{"compound": "FeBe3", "space_group": "Pm-3m", "method": "r2SCAN", "calculated Eg [eV]": 0.00}